1. Ca2Pd3RhSb4 in P-4m2, tetragonal: r2SCAN meta-GGA states at the Fermi level per eV per atom of its element (Ca 3d) 0.37, states at the Fermi level per eV per atom of its element (Rh 4d) 1.06, states at the Fermi level per eV per atom of its element (Pd 4d) 0.28, states at the Fermi level per eV per atom of its element (Sb 5s) 0.064, states at the Fermi level per eV per atom of its element (Sb 5p) 0.50
2. Cr3InPt12 in P4/mmm, tetragonal: r2SCAN meta-GGA states at the Fermi level per eV per atom of its element (Cr 3d) 1.48, states at the Fermi level per eV per atom of its element (Pt 5d) 1.00, states at the Fermi level per eV per atom of its element (In 5s) 0.048, states at the Fermi level per eV per atom of its element (In 5p) 0.11